| crystal | space group | system | theory | lattice strain Δd/d_0 of the (0001) planes [%] |
|---|---|---|---|---|
| trigonal TiSeTe | #164 | biaxial ε_∥ = +1%, (0001) plane | PBE+D3(BJ) | -0.859 |